crystal  space group  system  functional  lowest optical phonon at the zone centre (negative if imaginary) [cm⁻¹]
ZnCdO₂  R3m, rhombohedral  +3% (101̄0) biaxial strain, out-of-plane dimension fixed  DFT-PBE  70.45
HgCd₄Se₅  Cm, monoclinic  -  Stillinger-Weber (force field)  59.86